Simulation summary

Within DFT (LDA), C3GeSi4 (Pm, no. 6) (remark: doubtful: it includes the strain energy of another functional's geometry) is found to have a mixing energy relative to SiGe and SiC in the Ama2 structure of -220.0 meV per atom.